First-principles data

* Ag8ZnAl4 (C2/m, no. 12): r²SCAN imaginary part of the interband dielectric function at 0.5 eV 72, imaginary part of the interband dielectric function at 0.75 eV 37, imaginary part of the interband dielectric function at 1 eV 24, imaginary part of the interband dielectric function at 1.25 eV 22, imaginary part of the interband dielectric function at 1.5 eV 19, imaginary part of the interband dielectric function at 2 eV 17
* Sc2ZrAu6 (C2/m, no. 12): r²SCAN N(E_F) including spin-orbit coupling 0.34 per eV per atom
* C12H8N2O4S (C2/c, no. 15): r2SCAN+rVV10 average partial charge on carbon by Bader partitioning 0.02 e, average partial charge on hydrogen by Bader partitioning 0.11 e, average partial charge on oxygen by Bader partitioning -0.50 e, average partial charge on nitrogen by Bader partitioning 0.34 e, average partial charge on sulfur by Bader partitioning 0.21 e
* ScVCu4Zn2 (P4/mmm, no. 123): r²SCAN plasma energy 2.89 eV, r.m.s. Fermi speed 3.85 ×10⁵ m/s, λ × ρ_0 23.8 ×10⁻¹⁶ Ω m², lowest Drude plasma frequency 2.45 eV, maximum plasma frequency 3.08 eV, ρ × λ (best axis) 21.6 ×10⁻¹⁶ Ω m²